When Rh(acac)3(ad) → Rh(CH₃C(O)CHC(CH₂)O)(acac)2(ad) + H(ad) at the rhodium (100) surface (acac: acetylacetonate) is calculated with harmonic transition-state theory on rev-vdW-DF2 (remark: this method missed its lab check on barriers), the log10 of the forward rate constant in s⁻¹ at 200 °C is 10.1, the log10 of the forward rate constant in s⁻¹ at 300 °C is 10.5, the log10 of the forward rate constant in s⁻¹ at 400 °C is 10.9, the log10 of the site-normalized backward rate constant in s⁻¹ at unit coverages, 300 °C is -6.6 and the log10 of the reaction probability per incident gas molecule at 300 °C is 0.0. When N₂H₄(a) → NH₂NH(a) + H(a) on Ru(0001) precovered with 1.3 2,3-dimethylbutadiene/nm² (1.59 nm² cell, dmbd: 2,3-dimethylbutadiene) is calculated with harmonic transition-state theory on rev-vdW-DF2 (remark: this method missed its lab check on clean surfaces' barriers), the log10 of the forward rate constant in s⁻¹ at 200 °C is 6.6, the log10 of the forward rate constant in s⁻¹ at 300 °C is 7.8, the log10 of the forward rate constant in s⁻¹ at 400 °C is 8.6 and the log10 of the site-normalized backward rate constant in s⁻¹ at unit coverages, 300 °C is 0.6. When the reaction CO* → C* + O* on Si-terminated TaSi2(10-12) precovered with 5.9 O per nm² (slab cell with a surface area of 1.53 nm²) is calculated with harmonic transition-state theory on rev-vdW-DF2 (remark: this method missed its lab check on clean surfaces' barriers; the surface itself rearranges; the barrier may be too high, as the path starts above the reactants' lowest state), the log10 of the forward rate constant in s⁻¹ at 200 °C is -2.1, the log10 of the forward rate constant in s⁻¹ at 300 °C is 0.3, the log10 of the forward rate constant in s⁻¹ at 400 °C is 2.0 and the log10 of the site-normalized backward rate constant in s⁻¹ at unit coverages, 300 °C is -11.8. We ran harmonic transition-state theory on RPBE//rev-vdW-DF2 on SiH₃N(CH₃)₂* → N(CH₃)₂* + SiH₃* on Co/Si-terminated CoSi(100) with 13.7 Si/nm² preadsorbed (slab cell with a surface area of 1.17 nm²) (remark: may be too fast, as any rise to the separated fragments isn't counted) and found that its log10 of the forward rate constant in s⁻¹ at 200 °C is 7.7, its log10 of the forward rate constant in s⁻¹ at 300 °C is 8.5, its log10 of the forward rate constant in s⁻¹ at 400 °C is 9.1 and its log10 of the reaction probability per incident gas molecule at 300 °C is -9.8. We ran harmonic transition-state theory on r²SCAN+rVV10//rev-vdW-DF2 on the reaction Ir(cod)(Cp)* → Ir(cyclo[CCH2CH2CHCHCH2CH2CH])(Cp)* + H* on Ir(111) precovered with 5.6 NH per nm² (1.61 nm² cell, cod: 1,5-cyclooctadiene) (remark: the same calculation in rev-vdW-DF2 missed its lab check on clean surfaces' barriers; the layer has a lower arrangement that the search missed; the layer rearranges into a higher form than its reference, and a lower one may exist; the search may have missed a lower arrangement of the layer; may be too fast, as any rise to the separated fragments isn't counted) and found that its log10 of the forward rate constant in s⁻¹ at 200 °C is 1.5, its log10 of the forward rate constant in s⁻¹ at 300 °C is 3.5, its log10 of the forward rate constant in s⁻¹ at 400 °C is 4.9 and its base-10 logarithm of the reaction probability per incident gas molecule at 300 °C, if not blocked by the layer is -3.7. When the reaction HCl* → Cl* + H* on Mo(321) precovered with 7.2 Cl per nm² (1.11 nm² cell) is calculated with harmonic transition-state theory on optB88-vdW//rev-vdW-DF2 (remark: the same calculation in rev-vdW-DF2 missed its lab check on clean surfaces' barriers; the saddle has no imaginary mode on a rigid slab; the saddle is mainly another motion than the bond's breaking), the log10 of the forward rate constant in s⁻¹ at 200 °C is 12.0, the log10 of the forward rate constant in s⁻¹ at 300 °C is 12.0, the log10 of the forward rate constant in s⁻¹ at 400 °C is 11.9 and the log10 of the site-normalized backward rate constant in s⁻¹ at unit coverages, 300 °C is -3.0. We ran harmonic transition-state theory on RPBE//rev-vdW-DF2 on the dissociation CH₃* → CH₂* + H* on the mixed Al/Co-terminated CoAl(110) surface precovered with 7.7 CH₃ per nm² (slab cell with a surface area of 0.91 nm²) (remark: the program warned about an electronic state) and found that its log10 of the forward rate constant in s⁻¹ at 200 °C is 8.1, its log10 of the forward rate constant in s⁻¹ at 300 °C is 9.0 and its log10 of the forward rate constant in s⁻¹ at 400 °C is 9.6. When the reaction SiI2OH* → SiIOH* + I* on Mo/Si-terminated tetragonal MoSi2(110) is calculated with harmonic transition-state theory on RPBE//rev-vdW-DF2, the log10 of the forward rate constant in s⁻¹ at 200 °C is 11.3, the log10 of the forward rate constant in s⁻¹ at 300 °C is 11.5, the log10 of the forward rate constant in s⁻¹ at 400 °C is 11.6 and the log10 of the site-normalized backward rate constant in s⁻¹ at unit coverages, 300 °C is 11.5. When the reaction Hf(NH3)CpCl2* → HfCpCl2* + NH3* on Hf/N-terminated HfN(100) is calculated with harmonic transition-state theory on rev-vdW-DF2 (remark: this method missed its lab check on barriers), the log10 of the forward rate constant in s⁻¹ at 200 °C is 11.9, the log10 of the forward rate constant in s⁻¹ at 300 °C is 12.2, the log10 of the forward rate constant in s⁻¹ at 400 °C is 12.4 and the log10 of the site-normalized backward rate constant in s⁻¹ at unit coverages, 300 °C is 4.7. We ran harmonic transition-state theory on RPBE//rev-vdW-DF2 on the reaction Ru(dmbd)(CO)3* → Ru(dmbd)(CO)2* + CO* on Al-terminated RuAl(100) precovered with 1.9 CH3CH(CH2)CH3 per nm² (1.61 nm² cell, dmbd: 2,3-dimethylbutadiene) (remark: the saddle has no imaginary mode on a rigid slab; may be too fast, as any rise to the separated fragments isn't counted; the reactant is unbound in this method, so this means little) and found that its log10 of the forward rate constant in s⁻¹ at 200 °C is 5.2, its log10 of the forward rate constant in s⁻¹ at 300 °C is 6.5 and its log10 of the forward rate constant in s⁻¹ at 400 °C is 7.4. When SiH₂I₂* → SiH₂I* + I* over Ni-terminated δ-phase Ni₂Si(100) (setting b < a < c) carrying 22.9 Ni atoms nm⁻² (slab cell with a surface area of 1.05 nm²) is calculated with harmonic transition-state theory on rev-vdW-DF2 (remark: this method missed its lab check on clean surfaces' barriers; it may split as it lands; the saddle is mainly another motion than the bond's breaking; further bonds break past the saddle), the log10 of the forward rate constant in s⁻¹ at 200 °C is 12.3, the log10 of the forward rate constant in s⁻¹ at 300 °C is 12.4 and the log10 of the forward rate constant in s⁻¹ at 400 °C is 12.4. We ran harmonic transition-state theory on optB88-vdW//rev-vdW-DF2 on the reaction AlH3(N(CH3)3)* → AlH2(N(CH3)3)* + H* on Al-terminated θ-CuAl2(001) precovered with 1.1 iPr-amd per nm² (1.83 nm² cell, iPr-amd: N,N'-diisopropylacetamidinate) (remark: the same calculation in rev-vdW-DF2 missed its lab check on clean surfaces' barriers; the saddle is mainly another motion than the bond's breaking; may be too fast, as any rise to the separated fragments isn't counted) and found that its log10 of the forward rate constant in s⁻¹ at 200 °C is 7.2, its log10 of the forward rate constant in s⁻¹ at 300 °C is 8.4, its log10 of the forward rate constant in s⁻¹ at 400 °C is 9.1 and its base-10 logarithm of the reaction probability per incident gas molecule at 300 °C, if not blocked by the layer is 0.0. We ran harmonic transition-state theory on rev-vdW-DF2 on the forward step Co(CH₃CH(CH₃)NCHCNCH(CH₃)CH₃)* → Co* + CH₃CH(CH₃)NCHCNCH(CH₃)CH₃* on the mixed Co/Si-terminated CoSi₂(110) surface (remark: this method missed its lab check on barriers; an earlier saddle may be higher) and found that its log10 of the forward rate constant in s⁻¹ at 200 °C is 10.0, its log10 of the forward rate constant in s⁻¹ at 300 °C is 10.5, its log10 of the forward rate constant in s⁻¹ at 400 °C is 10.8 and its log10 of the site-normalized backward rate constant in s⁻¹ at unit coverages, 300 °C is 5.1. We ran harmonic transition-state theory on optB88-vdW//rev-vdW-DF2 on the reaction SiH3CH3* → CH3* + SiH3* on Si-terminated PtSi(011) (axes b < a < c) precovered with 15.8 Si per nm² (slab cell with a surface area of 1.58 nm²) (remark: the same calculation in rev-vdW-DF2 missed its lab check on clean surfaces' barriers; the search may have missed a lower arrangement of the layer) and found that its log10 of the forward rate constant in s⁻¹ at 200 °C is -7.6, its log10 of the forward rate constant in s⁻¹ at 300 °C is -4.2, its log10 of the forward rate constant in s⁻¹ at 400 °C is -1.8 and its log10 of the reaction probability per incident gas molecule at 300 °C is -15.7. We ran harmonic transition-state theory on rev-vdW-DF2 on the splitting of surface-bound SiHCl₃ into adsorbed SiHCl₂ and one chlorine adatom on the silicon-terminated (101̄2) face of NbSi₂ precovered with 16.9 niobium atoms per square nanometer (slab cell with a surface area of 1.53 nm²) (remark: this method missed its lab check on clean surfaces' barriers; the surface itself rearranges; the layer rearranges into a lower form than its reference; an adsorbed state may be short-lived; it may split as it lands; counts from the reactant's rearranged layer; the layer is metastable; the path may rise further; only an estimate, as no saddle converged; may be too fast, as any rise to the separated fragments isn't counted; a reactant or product has no intact minimum) and found that its log10 of the forward rate constant in s⁻¹ at 200 °C is 9.5, its log10 of the forward rate constant in s⁻¹ at 300 °C is 9.9 and its log10 of the forward rate constant in s⁻¹ at 400 °C is 10.3. We ran harmonic transition-state theory on optB88-vdW//rev-vdW-DF2 on the reaction Ti(CH3)Cl3* → TiCl3* + CH3* on Si-terminated C54-TiSi2(111) precovered with 10.3 Cl per nm² (1.36 nm² cell) (remark: the same calculation in rev-vdW-DF2 missed its lab check on clean surfaces' barriers; the surface itself rearranges; the layer rearranges into a lower form than its reference; it may split as it lands; the layer has a lower arrangement that the search missed; counts from the reactant's rearranged layer; may include a further rebuilding of the surface; may be too fast, as any rise to the separated fragments isn't counted) and found that its log10 of the forward rate constant in s⁻¹ at 200 °C is -0.2, its log10 of the forward rate constant in s⁻¹ at 300 °C is 1.9 and its log10 of the forward rate constant in s⁻¹ at 400 °C is 3.4. We ran harmonic transition-state theory on RPBE//rev-vdW-DF2 on the reaction cyclo[C(CHC)CCHCHCH]* → cyclo[CCCHCHCH]* + CHC* on Al-terminated Ni2Al3(10-11) and found that its log10 of the forward rate constant in s⁻¹ at 200 °C is -4.8, its log10 of the forward rate constant in s⁻¹ at 300 °C is -1.7, its log10 of the forward rate constant in s⁻¹ at 400 °C is 0.5 and its log10 of the site-normalized backward rate constant in s⁻¹ at unit coverages, 300 °C is -1.0. When the reaction CH3NCCH* → CH3N* + CHC* on Sc/Si-terminated ScSi(010) (axes c < a < b) is calculated with harmonic transition-state theory on optB88-vdW//rev-vdW-DF2 (remark: the same calculation in rev-vdW-DF2 missed its lab check on barriers), the log10 of the forward rate constant in s⁻¹ at 200 °C is -0.3, the log10 of the forward rate constant in s⁻¹ at 300 °C is 2.1, the log10 of the forward rate constant in s⁻¹ at 400 °C is 3.7 and the log10 of the site-normalized backward rate constant in s⁻¹ at unit coverages, 300 °C is 7.8.